Computed values

rock salt PbSe, Ru_{Pb} by r2SCAN+rVV10 → shortest Ru–Se bond length, q = 0 2.55 Å, magnitude of the Ru displacement from its lattice site for defect charge 0 0.02 Å